Calculated properties

We ran GGA-PBEsol on ordered Ga<sub>0.5</sub>Al<sub>0.5</sub>As<sub>0.5</sub>Sb<sub>0.5</sub> (space group Cm) and found that its formation energy is 0.0 eV/atom.

We ran GGA-PBEsol on BiSbIn2O6 (space group R3) and found that its formation energy is -1.5 eV/atom.

We ran PET-MAD-S 1.6 (machine-learned potential) on AsCa<sub>2</sub>NZn (space group P2<sub>1</sub>/m) and found that its formation energy is -1.1 eV/atom.

When CuMn<sub>2</sub>S<sub>4</sub> (space group Fd-3m) is calculated with PET-OMat-S (machine-learned potential), the formation energy is -0.6 eV/atom.

We ran r²SCAN+D3(BJ)-ATM on Al<sub>2</sub>O<sub>7</sub>V<sub>2</sub> (space group C2/c) and found that its formation energy is -2.9 eV/atom.

We ran r²SCAN on Ga<sub>3</sub>Ge<sub>3</sub>La<sub>2</sub>Pt<sub>2</sub> (space group C2) and found that its formation energy is -0.9 eV/atom.

We ran optB88-vdW on AlGa<sub>5</sub>Sr (space group P4mm) (remark: doubtful: it includes the strain energy of another functional's geometry) and found that its formation energy is -0.3 eV/atom.

When As<sub>4</sub>CdGePbZn (space group I-4) is calculated with SG4, the formation energy is 0.0 eV/atom.

We ran HSE on N<sub>2</sub>SSeTeY<sub>4</sub> (space group Cm) (remark: doubtful: it includes the strain energy of another functional's geometry) and found that its formation energy is -2.0 eV/atom.

When CCsNSe (space group Pnma) is calculated with rSCAN (remark: doubtful: it includes the strain energy of another functional's geometry), the formation energy is -0.5 eV/atom.

When ordered LaPdAl<sub>1.5</sub>Ga<sub>0.5</sub>Ge (space group C2) is calculated with mBEEF (remark: doubtful: it includes the strain energy of another functional's geometry), the formation energy is -0.8 eV/atom.

We ran MACE-MPA-0 (machine-learned potential) on Cl<sub>4</sub>Cs<sub>2</sub>I<sub>2</sub>Ta (space group I4/mmm) and found that its formation energy is -1.6 eV/atom.

We ran r²SCAN on CoFe<sub>5</sub>Ti<sub>7</sub> (space group Cm) (remark: doubtful) and found that its formation energy is -0.2 eV/atom.

We ran PET-OMAD-S+D3(BJ) (machine-learned potential) on Ba<sub>3</sub>BiNa<sub>3</sub>Sb<sub>2</sub> (space group P-62m) and found that its formation energy is -0.9 eV/atom.

We ran r²SCAN on TiVSi4 (space group C2/m) and found that its formation energy is -0.4 eV/atom.

We ran MACE-MPA-0 (machine-learned potential) on orthorhombic Ca2InGaPN (space group Imm2) and found that its formation energy is -0.6 eV/atom.